We ran r²SCAN on orthorhombic NiCoV (No. 44) and found that its volume is 11.2 A^3/atom.

When Rb2TlSb3 (R3m) is calculated with HSEsol, the volume is 35.7 A^3/atom.

We ran r2SCAN+D4 on monoclinic PBrCl₃I₃ (No. 11) and found that its volume is 38.0 A^3/atom.

When tetragonal Mn₂LiP₂ (No. 115) is calculated with r²SCAN, the volume is 17.9 A^3/atom.

When orthorhombic RuUGe (No. 62) is calculated with r²SCAN, the volume is 18.9 A^3/atom.

We ran PBE on orthorhombic MgLi₅Ge₂ (No. 59) and found that its volume is 17.8 A^3/atom.

When CuGa (R-3m) is calculated with r2SCAN+rVV10, the volume is 14.5 A^3/atom.

We ran PBE on orthorhombic ReTa₃B₄ (No. 25) and found that its volume is 11.0 A^3/atom.

We ran r2SCAN+rVV10 on cubic WLiK₂Cl₆ (No. 225) and found that its volume is 23.9 A^3/atom.

When hexagonal HgCaGe (No. 186) is calculated with r²SCAN, the volume is 23.3 A^3/atom.

When LiSc2SbO6 (Pmn21) is calculated with PBEsol, the volume is 11.6 A^3/atom.

We ran r²SCAN on cubic AcNi₂SrO₆ (No. 225) and found that its volume is 11.3 A^3/atom.

We ran r²SCAN on hexagonal Al₂La (No. 191) and found that its volume is 25.7 A^3/atom.

When tetragonal Mn₅Ni₂Mg₅O₇ (No. 123) is calculated with r²SCAN, the volume is 10.6 A^3/atom.

We ran r2SCAN+U on rhombohedral CrFe₂O₃F₃ (No. 148) and found that its volume is 11.6 A^3/atom.

When tetragonal TaIrSr₂O₆ (No. 87) is calculated with r²SCAN, the volume is 12.6 A^3/atom.